At the rSCAN level, TeSe2 (Pa-3) shows a density of states N(E) averaged over approximately E_F ± 0.4 eV of 0.321 states/eV per atom. According to r²SCAN, Ru2PdNiSiGe3 (Pm) has a density of states N(E) averaged over approximately E_F ± 0.4 eV of 0.334 states/eV per atom. At the r²SCAN level, tetragonal Pd₆AlSb (P4/mmm) shows a density of states N(E) averaged over approximately E_F ± 0.4 eV of 0.422 states/eV per atom. According to PBEsol, cubic PrAg₇O₁₂ (Im3̄) ([110] axis strained uniaxially by +2.25%) has a density of states N(E) averaged over approximately E_F ± 0.4 eV of 0.349 states/eV per atom, an E_strained − E_unstrained of 2.273 meV/atom and a uniaxial normal stress (compression negative) of 2.797 GPa. At the r²SCAN level, tetragonal Fe₁₄CoPt (I4/mmm) shows a density of states N(E) averaged over approximately E_F ± 0.4 eV of 0.524 states/eV per atom, a spin polarization near the Fermi level of -41.52 % and a maximum atom-resolved spin moment of 2.751 μ_B. According to r²SCAN+D3(BJ), orthorhombic Mo₃ReS₆Te₂ (Imm2) (-0.75% (010) biaxial strain) has a density of states N(E) averaged over approximately E_F ± 0.4 eV of 0.264 states/eV per atom, an E_strained − E_unstrained of 1.491 meV/atom and an average in-plane stress (tensile positive) of -1.552 GPa. At the HSE12 level, MnFe8Pt2Ni (Pmm2) shows a density of states N(E) averaged over approximately E_F ± 0.4 eV of 0.238 states/eV per atom, a spin polarization near the Fermi level of -41.50 % and a maximum atom-resolved spin moment of 3.726 μ_B. According to HSE06, trigonal VTi₄S₆Se₄ (P3m1) (in the VSn₄S₆Se₄ lattice) has a density of states N(E) averaged over approximately E_F ± 0.4 eV of 0.136 states/eV per atom, a spin polarization near the Fermi level of 56.37 % and a maximum atom-resolved spin moment of 1.852 μ_B.